Computed values

Within B3LYP-D4/C-PCM with no outer waters, [V(OH)(H2O)5]2+ in water (six-coordinate octahedral, total spin 1) is found to have a max. harmonic vib. freq. of 3820 cm⁻¹.
FC6H4NH2 adsorbed on clean tungsten (110) surface (supercell area of 1.13 nm²) was studied in transition-state theory on optB88-vdW//r²SCAN+rVV10 (remark: not checked against measurements), where its Ea(molecular desorption, 250 °C) in the Arrhenius rate law equals 2.79 eV, its log10 k_des (k_des in s⁻¹) for desorption of the intact molecule at 150 °C equals -13.7, its log10 k_des (k_des in s⁻¹) for desorption of the intact molecule at 250 °C equals -7.3, its log10 k_des (k_des in s⁻¹) for desorption of the intact molecule at 350 °C equals -3.0 and its log10 k_des (k_des in s⁻¹) for desorption of the intact molecule at 450 °C equals 0.1.
Within DFT-r2SCAN, an In atom (bonded to 7 O; 3.97 Å from the defect) at an O vacancy holding one H (charge +1; as H on metal; the missing O was bonded to 2 In and 1 Ga; nearest metals Ga at 1.8 Å, In at 2.6 Å, In at 2.6 Å, Ga at 2.9 Å and In at 3.6 Å) in amorphous In-Ga oxide (In:Ga = 3:1) (remark: not checked against measurements; a learned potential made the glass; without the cell's charged background, about 0.2 eV higher per unit of positive charge; with the core hole its sign may differ) is found to have an initial-state indium 1s core-electron binding energy minus its mean value in the film without defects of 0.22 eV and an In 1s BE shift (initial state only, same atom, defective minus pristine) of 0.08 eV.
Pt5Al3 (Pbam) (r2SCAN structure, axes c < a < b) was studied in PBEsol + Boltzmann transport with a constant mean free path (remark: the same calculation in r2SCAN missed its lab check), where its apparent Hall density at T = 295 K based on the magnitude of the average RH equals 1.11 ×10²² cm⁻³ and its Hall mobility μH at 295 K per nanometer of mean free path equals 2.82 cm²/(V s).
the 180° DW on (010) in o-Hf0.917La0.042Ta0.042O2 (Pca21) (tetragonal pattern carried through the wall, polar layers unshifted, one random solid-solution snapshot, N = 216 sites) was studied in PBEsol on r²SCAN+rVV10 geometries (remark: not checked against measurements; a layer may have turned towards the monoclinic phase), where its domain wall formation energy (DWE) equals 338 mJ/m².
Substitutional Ru on the C site in 3C-silicon carbide (uncharged defects, concentration 1×10^20 cm^-3) was studied in r²SCAN + T-matrix and Boltzmann transport (remark: this method missed its lab check; may not be converged in the phonon mesh), where its relative decrease in lattice thermal conductivity κL at 300 K equals 61 % and its increase in inverse thermal conductivity at 300 K equals 3.1 m K/kW.
Within r²SCAN+rVV10, the band of the bend of OH bonded to Si (mixed with the motion of the slab's own bonds; Si-O stretch of OH bonded to Si; one mode per cell) at the reacting site after the step O-H* + SiH2I2 → O-SiH2I* + HI on SiO2 (amorphous, surface OH: 4.1 nm⁻²) (simulation cell of 1.5 nm²) (remark: such values missed their lab check in r2SCAN+rVV10; one small patch, and a learned potential made the glass; the product may have lower forms) is found to have a harmonic frequency of 956 cm⁻¹.
Within r²SCAN+rVV10, wurtzite GaN with Be on 8.33% of the cation sites and Sn on 8.33% of the cation sites (stress-free, one quasi-random Ga40Be4Sn4N48 cell) is found to have a Ga effective coordination number of 4.0, an average first-shell bond length of Ga of 1.946 Å, a Be effective coordination number of 4.0, an average first-shell bond length of Be of 1.824 Å, a Sn effective coordination number of 4.0 and an average first-shell bond length of Sn of 2.040 Å.
Within r²SCAN + SOC, RhLaAs (I4_1md, No. 109) (after r2SCAN structural relaxation) is found to have a (ρ₀λ)_a, constant mean free path of 19.0 ×10⁻¹⁶ Ω m², a (ρ₀λ)_c, constant mean free path of 31.4 ×10⁻¹⁶ Ω m² and a product of bulk resistivity and electron mean free path ρ0λ (constant λ, conductivity averaged over directions) of 21.9 ×10⁻¹⁶ Ω m².
Within transition-state theory with Eckart tunneling on ωB97M-V//ωB97X-D3(BJ), the gas-phase reaction Ru(chd)(CO)2 + Si(OH)(OSiH3)3 → RuH(OSi(OSiH3)3)(chd)(CO)2 (second reactant: a molecular model of a lone silanol; surface modeled: silica; chd: 1,3-cyclohexadiene) (remark: not checked against measurements; part of the path wasn't followed, so the barrier may be higher) is found to have a log₁₀ of the second-order rate constant (cm³ molecule⁻¹ s⁻¹) in the infinite-pressure limit at 100 °C of -25.5, a log₁₀ of the second-order rate constant (cm³ molecule⁻¹ s⁻¹) in the infinite-pressure limit at 200 °C of -24.0, a log₁₀ of the second-order rate constant (cm³ molecule⁻¹ s⁻¹) in the infinite-pressure limit at 300 °C of -22.9 and a log₁₀ of the second-order rate constant (cm³ molecule⁻¹ s⁻¹) in the infinite-pressure limit at 400 °C of -22.1.
Within DFT-r2SCAN, an extra O atom in amorphous Al60Ti40 (in one cell, at the most stable site, with nearby atoms Ti 1.95, Ti 1.95, Ti 1.98, Ti 2.16, Ti 2.19 Å away, without zero-point energy) (remark: not checked against measurements; a learned potential made the glass) is found to have an energy of solution per solute atom at the most favorable site with respect to gas-phase triplet O2 of -4.95 eV.
Within PBEsol + Boltzmann transport with electron-phonon scattering, half-Heusler MgPtSb (F-43m) (remark: the same calculation in r2SCAN missed its lab check on Hall coefficients for a constant mean free path) is found to have an ordinary low-field Hall coefficient RH at 295 K (negative for electrons) of 1.88 ×10⁻¹⁰ m³/C and a lattice-scattering-limited Hall mobility at 295 K of 16 cm²/(V s).
Within ωB97M-V//r²SCAN+rVV10, MeOH adsorbed on bare monoclinic WO3(001) (molecularly adsorbed at 0.92 per nm²) is found to have an adsorption energy (negative if bound) of -1.34 eV.
A W interstitial in InP (indium(III) phosphide) was studied in DFT-HSE06 (remark: a lower state may be missing; a further charge may be stable; this method missed its lab check), where its lowest charge state that is stable equals 0.00 e.
gas-phase silyl group transfer between SiCl(CH3)3 and Si2H6 producing CH3SiCl(CH3)SiH3 and SiH3CH3 was studied in transition-state theory with Eckart tunneling on PBE0-D3(BJ)//ωB97X-D3(BJ) (remark: not checked against measurements), where its log₁₀ of the second-order rate constant (cm³ molecule⁻¹ s⁻¹) in the infinite-pressure limit at 100 °C equals -59.8, its log₁₀ of the second-order rate constant (cm³ molecule⁻¹ s⁻¹) in the infinite-pressure limit at 200 °C equals -50.4, its log₁₀ of the second-order rate constant (cm³ molecule⁻¹ s⁻¹) in the infinite-pressure limit at 300 °C equals -44.3 and its log₁₀ of the second-order rate constant (cm³ molecule⁻¹ s⁻¹) in the infinite-pressure limit at 400 °C equals -39.9.
antipolar orthorhombic Pbca HfO2 with a barium cation fraction of 3.12% and a compensating oxygen-vacancy concentration of 1.56% of O sites (zero external stress, random alloy modelled by one Hf31BaO63 SQS) was studied in DFT-PBEsol (remark: not checked against measurements), where its E − E_Pca2_1 equals -17.1 meV per formula unit.